Computed values

With RPBE, we obtain for HfGeO4 (hafnium germanate) (Cmmm) a conduction-band effective mass of 0.33 m0.

With DFT-LDA, we obtain for ZrGeSi2N4O2 (P1) a conduction-band effective mass of 1.42 m0.

Calculations on Al2In2GaP5 (Pm) with DFT (PBE) yield a conduction-band effective mass of 0.14 m0.

With r2SCAN+rVV10, we obtain for a sheet of GeO (P4/nmm) (5 layers) a conduction-band effective mass of 0.32 m0.

With r2SCAN+D3(BJ), we obtain for a sheet of InGaS2 (R3m) (3 layers) a conduction-band effective mass of 0.23 m0.

Calculations on Ga2TeSSe (Cc) with PBE+D2 yield a conduction-band effective mass of 0.16 m0.

Calculations on ordered Mg0.2Zn0.8Te (R3m) with RPBE yield a conduction-band effective mass of 0.11 m0.

With PBE+D3(BJ), we obtain for W2MoS3Se3 (Cm) (remark: doubtful) a conduction-band effective mass of 0.54 m0.

Calculations on a sheet of PbSnS2 (P21/m) (1 layer) with rev-vdW-DF2 (remark: doubtful) yield a conduction-band effective mass of 1.20 m0.

With PBE+D3(BJ), we obtain for a sheet of BiSbSeTe2 (P2/m) (layer number N = 1) a conduction-band effective mass of 0.10 m0.

Calculations on a sheet of Bi2Sb2SeTe5 (Pm) (3L) with r2SCAN+D3(BJ) yield a conduction-band effective mass of 0.11 m0.

With r2SCAN meta-GGA, we obtain for ZnSnO3 (C2/m) a conduction-band effective mass of 0.27 m0.

Calculations on CuAgZn4In2Se8 (Amm2) with optB88-vdW yield a conduction-band effective mass of 0.04 m0.

With GFN1-xTB (tight binding), we obtain for NaLiAg8Cl10 (P-1) (remark: doubtful: it relaxed to a cell whose proportions differ from the given one's by over 8%) a conduction-band effective mass of 1.85 m0.

With r2SCAN meta-GGA, we obtain for Sc6AlGa3N10 (Amm2) a conduction-band effective mass of 0.29 m0.

With DFT (PBE), we obtain for Al2AsPO8 (I-4) a conduction-band effective mass of 0.70 m0.

With PBE+D3(BJ), we obtain for ordered InSe0.5S0.5 (R3m) a conduction-band effective mass of 0.11 m0.

Calculations on Ca4BiSbO (Cmcm) with DFT (PBE) yield a conduction-band effective mass of 0.22 m0.

Calculations on Tl3AsSeS2 (Cm) with DFT (PBE) yield a conduction-band effective mass of 0.61 m0.

Calculations on Sb2SeSTe (P2/m) with PBE+D3(BJ) yield a conduction-band effective mass of 0.12 m0.

Calculations on a sheet of Sn6TeSSe10 with r2SCAN meta-GGA (remark: doubtful) yield a conduction-band effective mass of 0.32 m0.

Calculations on K2O6BrCl (R3m) with r2SCAN+D3(BJ)-ATM yield a conduction-band effective mass of 0.89 m0.

With optB86b-vdW, we obtain for PbSn3O4 (Amm2) (remark: doubtful: the gap is so narrow that the bands may be inverted) a conduction-band effective mass of 0.26 m0.

Calculations on La4N3H2F (P2/m) with DFT (PBE) (remark: doubtful) yield a conduction-band effective mass of 0.57 m0.

Calculations on KNa2SbS4 (I-42m) with PBE+D4 yield a conduction-band effective mass of 0.89 m0.

With PBE+U, we obtain for HfTiSiGeO8 (I-4m2) (remark: doubtful) a conduction-band effective mass of 5.96 m0.

With DFT (PBE), we obtain for HfZrTiGeO8 (I-4) a conduction-band effective mass of 2.43 m0.

With DFT (PBEsol), we obtain for HfGeSn4N8 (Pm) a conduction-band effective mass of 0.17 m0.

With DFT (PBEsol), we obtain for In2SiGeO7 (Cm) a conduction-band effective mass of 0.30 m0.

With r2SCAN meta-GGA, we obtain for Sr3SnHf2O9 (Cmmm) a conduction-band effective mass of 0.46 m0.

Calculations on Cd2ZnCl6 (C2/m) with PBEsol+D3(BJ) yield a conduction-band effective mass of 0.36 m0.

Calculations on Al2ZrO5 (Cmcm) with r2SCAN meta-GGA yield a conduction-band effective mass of 1.49 m0.